Task: estimate the MACE-MPA-0 (machine-learned potential) result for CuAlTi2O6 in R3.
Answer: bulk modulus 189 GPa

Q: What does MACE-MPA-0 (machine-learned potential) give for LuTlSSe in R3m?
A: The bulk modulus is 40 GPa.

Q: What does PBEsol give for wurtzite MgO in P63mc (on the lattice of ZnO)?
A: The bulk modulus is 124 GPa.
As measured, unstrained MgO (phase not stated) has a bulk modulus of 166 GPa (293 K, cubic, from single-crystal elastic constants).

Q: What does PET-OMAD-S (machine-learned potential) give for V6PN2 in P312?
A: The bulk modulus is 222 GPa.